1. InTe (indium telluride), 2D slab: PBE0@PBE electron affinity (EA) 3.08 eV
2. (10-10) hexagonal ZnTe surface (space group P6_3mc, #186), 3.7 Å thick layer: HSE06@PBE electron affinity (EA) 2.78 eV [observed: ZnTe (cubic, F-43m): electron affinity 3.53 eV (298 K)]
3. ordered Hf0.5Zr0.5O2, (010)-oriented film, thickness ≈ 10 Å, indices referred to the ordered cell: LDA electron affinity (EA) 4.05 eV
4. Sb2Se2Te (space group R3m, #160), 2D slab, 1-layer slab: r²SCAN+D3(BJ) (remark: doubtful) electron affinity (EA) 4.07 eV
5. (11-20) PbFCl surface (space group P6_3/mmc, #194), 6.4 Å thick layer: r2SCAN electron affinity (EA) 2.69 eV
6. Ga2AlP3 (space group Imm2), (100) surface, 11.7 Å film: r²SCAN+D3(BJ) electron affinity (EA) 4.22 eV
7. SnS2 (tin sulfide) (space group I-42d, #122), (110) slab, 9.5 Å thick layer: PBE electron affinity (EA) 4.72 eV [observed: SnS2 (P-3m1): electron affinity 4.16 eV (single crystal, 300 K, slight surface contamination, possible band bending, XPS and IPES)]
8. (110) zircon-type CaCrO4 surface, 7.8 Å thick layer: MS2 (remark: doubtful) electron affinity (EA) 5.23 eV
9. (11-20) ordered Mg0.5Zn0.5Te surface (space group P3m1, #156), 8.9 Å thick layer: PBE electron affinity (EA) 3.44 eV
10. ordered InSe0.5S0.5 (space group P-3m1, #164), 2D slab, 2L: LDA electron affinity (EA) 5.02 eV
11. MgTe (magnesium telluride) (space group P6_3mc, #186), (10-10) slab, 4.0 Å thick layer: vdW-DF-cx electron affinity (EA) 2.66 eV
12. (110) SnSeS surface (space group Imma, #74), 10.6 Å thick layer: revPBE+D3(BJ) electron affinity (EA) 5.02 eV